First-principles data

At the r2SCAN+U level, the lutetium nickel oxide Lu2NiO5 [No. 12] (remark: the magnetic order is undecided) shows a maximum local moment m_max of 1.80 μB and a J_s of 0.00 T.

At the r2SCAN level, IrIn2 intermetallic [No. 225] shows a bulk elastic modulus of 121 GPa.